Computed values

crystal & space group & system & functional & enthalpy relative to the Pnma structure [meV/atom] \\
\hline
Mg₂SiO₄ & P3̄m1 & at 7.5 GPa & r²SCAN & 69.25 \\